First-principles data

compound & case & functional & remark & result \\
\hline
amorphous In-Ga-Zn-O (In:Ga:Zn = 2:1:3) & O atom (neighbours Ga at 1.90 Å (which has 4 O), Zn at 2.00 Å (4 O), Zn at 2.08 Å (4 O), In at 2.45 Å (6 O), Zn at 2.50 Å (5 O)), pristine structure from quench run 4 & LAK ΔSCF on r2SCAN geometries & not checked against measurements; a learned potential made the glass & O 1s binding energy relative to the average for oxygen in the defect-free film 0.49 eV \\
hydroxylated monoclinic (-111) HfO$_{2}$ with surface densities of 2.3 × 10¹⁴ cm⁻² terminal OH, 2.3 × 10¹⁴ cm⁻² bridging OH and 2.3 × 10¹⁴ cm⁻² H$_{2}$O & O atom (in C9H21O3Ti; bonded to C and Ti; one of 2 alike) of the adsorbed product of the step O-H* + Ti(OiPr)4 → O-Ti(OiPr)3* + iPrOH, θ = 0.76 nm⁻² & PBEsol ΔSCF on r2SCAN+rVV10 geometries & not checked against measurements; the product may have lower forms & O 1s binding energy shift referenced to the O bonded to C and Ti in gas-phase TTIP -0.56 eV \\
amorphous In-Ga-Zn-O (In:Ga:Zn = 1:1:4) & O atom (of those within 4 Å) whose 1s level changes most at an O vacancy holding one H (charge +1) & HSE06 ΔSCF on r2SCAN geometries & not checked against measurements; a learned potential made the glass; without the cell's charged background, about 0.2 eV higher per unit of positive charge; some sites include a lasting rearrangement of the glass & average O 1s binding energy shift of 18 sites with respect to the O average in the defect-free film 0.30 eV; O 1s chemical shift with respect to the average O 1s binding energy in the defect-free film, lowest of 18 sites -0.86 eV; XPS binding-energy shift of O 1s from the oxygen average in the defect-free film (highest value among 18 sites) 1.03 eV; average O 1s BE shift for the 4 sites with 1 Ga and 3 Zn nearest neighbors (vs. the O mean in the defect-free film) 0.27 eV; average O 1s BE shift for the 4 sites with 2 In and 2 Zn nearest neighbors (vs. the O mean in the defect-free film) 0.62 eV \\
amorphous In-Ga-Zn oxide (In:Ga:Zn = 1:2:1) & O atom (neighbours Ga at 1.89 Å (which has 4 O), Ga at 1.92 Å (3 O), Ga at 1.98 Å (5 O); 2.08 Å from the defect) at an O vacancy with one H 2.4 Å away (charge -1; as H on metal; the missing O was bonded to 3 Ga; the metals nearest to the vacant site are Ga at 1.4 Å, Zn at 2.0 Å, Ga at 2.3 Å, Zn at 3.0 Å and Ga at 3.2 Å) & HSE06 ΔSCF on r2SCAN geometries & not checked against measurements; a learned potential made the glass; metals trap two of the electrons, and in HSE06 such forms are almost never as stable as charge +1; without the cell's charged background, about 0.2 eV higher per unit of positive charge & O 1s binding energy relative to the average for oxygen in the defect-free film 0.30 eV \\
single-layer MoS$_{2}$ with an amorphous HfO$_{2}$ overlayer & O atom (bonded to 4 Hf at 2.02 to 2.70 Å; 2.3 Å from the defect's centre; 4.7 Å into the amorphous HfO2 from the interface) at an O vacancy (charge 0; 5.1 Å into the amorphous HfO2 from the interface) in a stack & r2SCAN ΔSCF on HSE06+D3(BJ) geometries & atoms' shifts narrowly missed their lab check; one small model of the interface & O 1s core-level shift with respect to the mean binding energy in the interior of a-HfO$_{2}$ without the defect 0.34 eV \\
non-crystalline HfO$_{2}$ layer over a non-crystalline InGaZnO$_{4}$ underlayer & O atom (bonded to 1 H at 0.97 Å, 1 Zn at 2.01 Å and 1 In at 2.10 Å; bonded to the added H; 6.7 Å into the amorphous InGaZnO4 from the interface) at interstitial H (charge +1; 6.8 Å into the amorphous InGaZnO4 from the interface) in a stack & HSE06 ΔSCF & atoms' shifts narrowly missed their lab check; one small model of the interface & E$_{B}$(O 1s, with defect) − E$_{B}$(O 1s, same atom without defect) 1.87 eV \\
clean (10-10) surface of GaN & O atom (in C3H7O; bonded to C, and to Ga of the surface) of reacted iPrOH (split into C3H7O (on Ga) and H (on N)), θ = 1.01 nm⁻² & HSE06 ΔSCF on r2SCAN+rVV10 geometries & not checked against measurements; other products may be lower & O 1s BE shift vs. O bound to H and C in IPA vapor -3.32 eV \\
amorphous oxide of Ga and Zn in the atomic ratio 1:1 & O atom (neighbours Ga at 1.81 Å (which has 4 O), Ga at 1.82 Å (4 O), Zn at 2.03 Å (5 O)), pristine structure from quench run 5 & HSE06 ΔSCF on r2SCAN geometries & not checked against measurements; a learned potential made the glass & O 1s binding energy relative to the average for oxygen in the defect-free film 0.01 eV \\
non-crystalline Al$_{2}$O$_{3}$ layer over a non-crystalline InGaZn$_{4}$O$_{7}$ underlayer & O atom (bonded to 3 Al at 1.80 to 1.83 Å; 4.6 Å from the defect's centre; 0.2 Å into the amorphous Al2O3 from the interface) at an O vacancy (charge 0; 2.2 Å into the amorphous InGaZn4O7 from the interface) in a stack & r2SCAN ΔSCF on HSE06 geometries & atoms' shifts narrowly missed their lab check; one small model of the interface & O 1s core-level shift with respect to the mean binding energy in the interior of a-Al$_{2}$O$_{3}$ without the defect 1.01 eV \\
amorphous oxide of Ga and Zn in the atomic ratio 1:5 & O atom (neighbours Zn at 1.92 Å (which has 4 O), Zn at 1.92 Å (3 O), Zn at 1.99 Å (4 O), Zn at 2.08 Å (4 O)), pristine structure from quench run 5 & LAK ΔSCF on r2SCAN geometries & not checked against measurements; a learned potential made the glass & O 1s binding energy relative to the average for oxygen in the defect-free film -0.51 eV \\
hydroxylated (0001) slab of hexagonal La$_{2}$O$_{3}$ (OH coverage: 10.0 nm⁻²) & surface O atom (bonded to H and 2 La; 0.1 Å above the adsorbate-free surface's top heavy atom) beside the adsorbed product of the step O-Zr(NEtMe)3* + H2O → O-Zr(NEtMe)2(OH)* + HNEtMe (earlier: Zr(NEtMe)4 binds at O-H and loses NEtMe as HNEtMe), θ = 0.83 nm⁻² & PBEsol ΔSCF on r2SCAN+rVV10 geometries & its lab check passed, but had no case like this; one of several forms of this termination; the surface is metastable, as it has a lower form; the substrate's O line converged slowly; the product may have lower forms; a little less sure, as it converged slowly & O 1s chemical shift referenced to the substrate's own O 1s line 2.06 eV \\